formula & space group & method & atomic volume [Å3/atom] \\
\hline
Al3Cu & I4/mmm & DFT-PBE & 15 \\